First-principles data

compound  symmetry  case  method  remark  workfunction [eV]  experimental value
(001)-oriented rock salt niobium carbide surface  Fm-3m, #225  t_film = 8.9 Å  optB88-vdW  -  4.05  NbC (Fm-3m): work function 3.8 eV
Nb4CrN5  I4/mmm  (001) surface, 11.0 Å film  r2SCAN  not the ground state  3.13  -
Co1 Pt1  -  thin (001)-oriented layer, t_film ≈ 9 Å, surface ∥ parent {311}_cubic, outermost Pt → Ir  PBEsol  -  5.32  -
(11-20)-oriented rhombohedral Cu1 Ta1 surface  R-3m, #166  t_film = 6.9 Å  WC  -  3.89  -
(010)-oriented monoclinic C1 Ge3 Si4 surface  Cm, #8  t_film = 9.2 Å  LDA  -  4.90  -
(010)-oriented MnP-type zirconium monotelluride surface  -  t_film = 5.6 Å  LDA  -  4.09  -
(100)-oriented tetragonal B2 Te5 surface  I4/m, #87  t_film = 4.0 Å  PBE+D3(BJ)  -  5.14  -
Fe2CoAl  P4/mmm  (110) surface, 5.7 Å film  PBEsol  -  4.74  -
lutetium nitride  -  thin (001)-oriented layer, around 10 angstroms thick, outermost lutetium swapped out for titanium  PW91  -  3.44  -
(100)-oriented monoclinic Ni7 Ru1 Si4 surface  C2/m, #12  t_film = 5.1 Å  PBE  -  4.33  -
(001)-oriented orthorhombic Mo1 Si6 W2 surface  C222, #21  t_film = 13.2 Å  r²SCAN+rVV10  -  4.27  -
HfMoCN  P3m1  (11-20) surface, 5.9 Å film  PBE  -  3.80  -